Computed values

harmonic transition-state theory on RPBE//rev-vdW-DF2 run on H transfer from adsorbed CH3CH2CH3 to the Mo/Si-terminated tetragonal MoSi2(110) surface to give CH3CH2CH2* and H* (remark: the reactant is unbound in this method, so this means little) finished: log10 of the forward rate constant in s⁻¹ (200 °C) = 0.2, log10 of the forward rate constant in s⁻¹ (300 °C) = 2.2, log10 of the forward rate constant in s⁻¹ (400 °C) = 3.7